Computed values

[SevenNet-l3i5 (machine-learned potential)] BaSnHf2O6 in Fm-3m: minimum optical phonon frequency ω_min at the Γ point (imaginary modes negative) = -129.4 cm^-1
[PET-MAD-S 1.6 (machine-learned potential)] monoclinic KGaS2 in C2, monoclinic: minimum optical phonon frequency ω_min at the Γ point (imaginary modes negative) = 40.21 cm^-1
[PBEsol] Au2CuIn in P4/mmm: minimum optical phonon frequency ω_min at the Γ point (imaginary modes negative) = 59.22 cm^-1
[rVV10] triclinic C14H12N2S4 in P-1, triclinic, at a pressure of 4 GPa: minimum optical phonon frequency ω_min at the Γ point (imaginary modes negative) = 71.16 cm^-1
[PET-OMat-S (machine-learned potential)] monoclinic Au2CdSiS3Se in Cm, monoclinic (remark: doubtful: it relaxed to a cell whose proportions differ from the given one's by over 8%): minimum optical phonon frequency ω_min at the Γ point (imaginary modes negative) = 35.78 cm^-1
[r²SCAN] orthorhombic NiPd3 in Cmmm, orthorhombic: minimum optical phonon frequency ω_min at the Γ point (imaginary modes negative) = 68.68 cm^-1
[SevenNet-0 (machine-learned potential)] TaS2, two-dimensional crystal: minimum optical phonon frequency ω_min at the Γ point (imaginary modes negative) = 125.6 cm^-1
[PBEsol] hexagonal CsPbSiO3F in P-6m2, hexagonal: minimum optical phonon frequency ω_min at the Γ point (imaginary modes negative) = -168.1 cm^-1
[PET-OMat-S (machine-learned potential)] orthorhombic ZrScRu in Pmmm, orthorhombic: minimum optical phonon frequency ω_min at the Γ point (imaginary modes negative) = 80.54 cm^-1
[PET-OMAD-S (machine-learned potential)] tetragonal RbAgHgS2 in I-4m2, tetragonal: minimum optical phonon frequency ω_min at the Γ point (imaginary modes negative) = 39.85 cm^-1
[Stillinger-Weber (force field)] orthorhombic ordered HgSe0.125Te0.875 in Pmm2, orthorhombic: minimum optical phonon frequency ω_min at the Γ point (imaginary modes negative) = 35.97 cm^-1
[PBEsol] tetragonal LaAu4Pb3 in P4/mmm, tetragonal: minimum optical phonon frequency ω_min at the Γ point (imaginary modes negative) = -27.14 cm^-1
[PBEsol] monoclinic SiO2 in P2_1/c, monoclinic, biaxially strained by -3% in the (001) plane: minimum optical phonon frequency ω_min at the Γ point (imaginary modes negative) = 25.79 cm^-1, average high-frequency dielectric constant = 2.187, directionally averaged long-wavelength refractive index = 1.479 [experimental value: unstrained SiO2 (amorphous): electronic permittivity = 2.098 (extrapolated from visible refractive index, refractive index dispersion); unstrained SiO2 (quartz): refractive index = 1.544 (at 589 nm, uniaxial crystal)]
[SevenNet-l3i5 (machine-learned potential)] KBa2O6I in R-3: minimum optical phonon frequency ω_min at the Γ point (imaginary modes negative) = 49.89 cm^-1
[MACE-MPA-0 (machine-learned potential)] orthorhombic InAl2B2BiSb4 in Imm2, orthorhombic: minimum optical phonon frequency ω_min at the Γ point (imaginary modes negative) = 21.66 cm^-1
[PET-OMat-S (machine-learned potential)] orthorhombic AuTaNbSb3 in I2_12_12_1, orthorhombic: minimum optical phonon frequency ω_min at the Γ point (imaginary modes negative) = 60.11 cm^-1
[PBEsol] cubic perovskite BaTiO3 (remark: doubtful): minimum optical phonon frequency ω_min at the Γ point (imaginary modes negative) = -176.8 cm^-1
[EAM (force field)] monoclinic Co2PdNi2 in C2/m, monoclinic: minimum optical phonon frequency ω_min at the Γ point (imaginary modes negative) = 121.0 cm^-1
[PET-OMat-S (machine-learned potential)] Ru2Co2Ni in I4mm: minimum optical phonon frequency ω_min at the Γ point (imaginary modes negative) = 111.8 cm^-1
[r2SCAN+D3(BJ)] naphthalene (C10H8), at a pressure of 1.5 GPa: minimum optical phonon frequency ω_min at the Γ point (imaginary modes negative) = 77.14 cm^-1
[optPBE-vdW] cubic Ru2CoSi in F-43m, cubic: minimum optical phonon frequency ω_min at the Γ point (imaginary modes negative) = 169.5 cm^-1
[MACE-MPA-0 (machine-learned potential)] rhombohedral Zn3Y2O6 in R3m, rhombohedral: minimum optical phonon frequency ω_min at the Γ point (imaginary modes negative) = 55.71 cm^-1
[SevenNet-0 (machine-learned potential)] BaNbP2O8 in P-3m1: minimum optical phonon frequency ω_min at the Γ point (imaginary modes negative) = -42.28 cm^-1
[SevenNet-0 (machine-learned potential)] monoclinic ordered LiAlSe0.5Te1.5 in C2, monoclinic: minimum optical phonon frequency ω_min at the Γ point (imaginary modes negative) = 50.47 cm^-1